First-principles data

We ran DFT-r2SCAN on Ga2 La1 Ru2 Y1 (P-3m1) and found that its states at the Fermi level is 0.61 per eV per atom.
When As3 Ge1 Pt4 Sr2 (P-4m2) is calculated with DFT-r2SCAN, the states at the Fermi level is 0.53 per eV per atom.